Computed values

According to r²SCAN+rVV10, the reaction P=O + HF → P(F)-OH of one molecule with one P=O bond in borophosphosilicate glass with three B and two P to 14 Si (modelled as Si28B6P4O75) (at one 1.45 Å bond picked as typical, with the attacked P bonded to O at 1.45, O at 1.54, O at 1.57 and O at 1.60 Å, and the double bond's O to 1 P, with the molecule beside it, before it reacts) (remark: the glass is a bond-switching model) has a Bader charge on P at the site of attack of 3.77 e, a net charge of the double-bond O atom (Bader partitioning) of -1.46 e, an atoms-in-molecules (AIM) net charge of the molecule's fluorine of -0.79 e and a Bader charge of the transferred hydrogen of 0.74 e.
According to rev-vdW-DF2//r²SCAN+rVV10, tBuNH2 adsorbed on bare α-Al2O3(0001) (coverage 0.73 per nm², intact) has an adsorption energy (negative if bound) of -2.05 eV.
At the LDA on r²SCAN+rVV10 geometries level, a short-circuited TiN(111)/Hf0.5Zr0.5O2(001)/TiN(111) capacitor with a polar Pca2_1 film and Ti-terminated electrodes (ordered-alloy film of 8 cation layers, rocksalt TiN strained to the film lattice, monodomain with sharp interfaces, P relative to cubic fluorite, 1/2 N added per outermost cation at the top interface, P directed toward the top electrode) (remark: not checked against measurements; a band edge is near the Fermi level in r2SCAN+rVV10, so carriers may spill into the film; the reference film became distorted at an interface) shows a ΔΦ_Bn (top interface, vs. stoichiometric interface) of -0.14 eV.
At the r²SCAN+rVV10 level, the 6-cation-layer brookite TiO2(001) slab in vacuum (Miller indices referred to a 9.2 × 5.4 × 5.1 Å cell, under +2% biaxial strain, clean surfaces) (remark: not checked against measurements) shows a specific surface energy (mean of both faces, relative to the equally strained crystal) of 1.30 J m⁻² and an absolute electrostatic potential energy difference between the vacuum regions on either side of the slab of 0.00 eV.
According to HSE06 ΔSCF on r²SCAN+rVV10 geometries, an N atom (in C16H42N4Zr; bonded to 2 C and Zr; one of 2 alike) of reacted Zr(NEt2)4 (turned into C16H42N4Zr (with H2 from the slab, on O)) on α-cristobalite SiO2(101) surface with 4.9 single silanol groups per nm² (adsorbate coverage of 0.61 per nm²) (remark: not checked against measurements; other products may be lower) has a core-level N 1s binding-energy shift (relative to N bonded to 2 C and Zr in gaseous Zr(NEt2)4) of 0.87 eV.
At the DFT-HSE06 level, an added C atom (bonded to 1 O at 1.35 Å and 2 Si at 1.80 to 1.84 Å; 4.5 Å into the amorphous SiO2 from the interface) at interstitial C (charge -1; spin moment 1 μB; 4.5 Å into the amorphous SiO2 from the interface) in a stack of SiO2 on a 4H-SiC(11-20) substrate (remark: one small model of the interface) shows a q_IAO(C) in the ground state of -0.47 e.
At the RPBE level, the Σ13 (31-40) twin boundary in WC-type WC (remark: not checked against measurements) shows a grain boundary energy of 3.033 J m⁻².
At the PBE0-D3(BJ)//ωB97X-D3(BJ) level, gaseous Si(SH)4 (name: tetrakis(sulfanyl)silane) (remark: not checked against measurements) shows an ionization energy without geometry relaxation of 9.34 eV, an IE_ad of 8.86 eV, an adiabatic electron affinity E_ea of 0.40 eV and a vertical electron detachment energy of the anion of 2.03 eV.
At the ωB97M-V/C-PCM//B3LYP-D4 level, Si nitride Si-N scission by HF (Si(NH2)F2-N(SiH3)2 cluster, aqueous phase) (3 additional explicit water molecules, 1 M etchant, associative mechanism) (remark: this method missed its lab check; the change with temperature is unreliable; ωB97M-V's Si-N barriers are far below those from measured etch rates) shows a log10 of the reaction rate per bond in 1/s from the Eyring equation at 80 °C with 1 M etchant of 5.1.
According to harmonic transition-state theory on r²SCAN+rVV10//rev-vdW-DF2, the reaction Ta((CH3)3CN)(N(CH3)2)(NH)* → Ta((CH3)3CN)(N(CH3)2)N* + H* on N-terminated ε-TaN(10-11) (remark: the same calculation in rev-vdW-DF2 missed its lab check on barriers) has a log₁₀ of the forward rate constant k_f (s⁻¹) at 200 °C of 2.7, a log₁₀ of the forward rate constant k_f (s⁻¹) at 300 °C of 4.4, a log₁₀ of the forward rate constant k_f (s⁻¹) at 400 °C of 5.5 and a base-10 logarithm of the per-site reverse rate constant in s⁻¹ at 300 °C and unit coverages of -0.9.
According to scalar-relativistic PBE0, a free pair of neutral sodium and thallium atoms (lowest state found, E(AB) − E(A) − E(B)) (remark: not checked against measurements; lacks spin-orbit coupling, which matters here) has an interaction energy at a separation of 2.6 Å of -0.208 eV and an interaction energy at a separation of 2.8 Å of -0.526 eV.
At the r²SCAN+rVV10 level, H2 adsorbed on bare Cu(111) (0.88 nm² cell) shows a molecular ΔE_ads (negative for binding) of -0.04 eV.